DFT results

* bare (110)-oriented tungsten surface, Si atom (in SiH2; bonded to 2 H, and to 3 W of the surface) of reacted SiH3Cl (split into SiH3 (on W) and Cl (on W)), 0.88 nm⁻² coverage: r2SCAN ΔSCF on r2SCAN+rVV10 geometries (remark: not checked against measurements; other products may be lower) vacuum-referenced Si 2p3/2 BE shift (adsorbate-free substrate's work function added) from the gas-phase SiH₃Cl value for Si with bonds to 3 H and Cl -3.37 eV, initial-state part of the Si 2p3/2 shift (relative to Si bonded to 3 H and Cl in gaseous SiH3Cl, after adding the adsorbate-free surface's work function) 0.20 eV, final-state (screening) part of the Si 2p3/2 shift (relative to Si bonded to 3 H and Cl in gaseous SiH3Cl, after adding the adsorbate-free surface's work function) -3.57 eV
* individual Y atom on the (10-10) surface of Ru: transition-state theory on PBEsol (remark: the same calculation in r2SCAN+rVV10 missed its lab check on barriers) hopping rate per path in the easiest direction at 25 °C 1.2e+10 s⁻¹, hopping rate per path in the easiest direction at 100 °C 2.9e+10 s⁻¹
* amorphous multicomponent oxide with In, Ga and Zn cations in a mole ratio of 1:1:2, In atom (with a share of the trapped electrons; neighbours O at 2.23, 2.23 and 2.33 Å; nearest metal Zn at 2.84 Å; 2.91 Å from the defect) at interstitial H (charge -1; as a hydroxyl; nearest metals Ga at 2.3 Å, Ga at 2.4 Å, In at 2.8 Å, In at 2.8 Å and Zn at 2.9 Å): HSE06 on r2SCAN geometries (remark: such values missed their lab check, which had only other elements; a learned potential made the glass; it may ionize in a larger cell; metals trap two of the electrons, and in HSE06 such forms are almost never as stable as charge +1; includes a lasting rearrangement of the glass; the sign means little, as η is near 1) C_Q (e²qQ/h) of ¹¹⁵In 199 MHz, quadrupolar asymmetry parameter ηQ 0.95
* orthorhombic HfSi₂ (space group Cmcm, orthorhombic), C49, cell axes c < a < b, shear loading in the (100)[001] system with the other stress components held at zero: r²SCAN bond length d of the most stretched Si–Si pair at a shear strain of 0% 2.580 Å, bond length d of the most stretched Si–Si pair at a shear strain of 1.4% 2.599 Å, bond length d of the most stretched Si–Si pair at a shear strain of 3.5% 2.628 Å, bond length d of the most stretched Si–Si pair at a shear strain of 7% 2.682 Å, bond length d of the most stretched Si–Si pair at a shear strain of 10.5% 2.741 Å